DFT results

formula  symmetry  system  method  ionization energy [eV]
HfTiSnS6  Cm  sheet, 1 layer  HISS  7.44